Simulation summary

Cs3Au2Cl3IBr (I-4m2) by r²SCAN → heat of formation -1.30 eV per atom
CsMnBiCl6 (P312) by PBEsol → volume per atom 33.9 Å³/atom
Ni2Pt7 (Fmmm) by PET-OMat-S (machine-learned potential) → heat of formation -0.06 eV per atom
MgCd2Zn2O5 (I-4m2) by r2SCAN+rVV10 → median optical excitation energy 6.161 eV